DFT results

Calculations on LaHfNbO6 (space group P-31c) (+1% biaxial strain in the (0001) plane) with DFT-PBEsol yield a calculated VBM–CBM gap of 3.8 eV.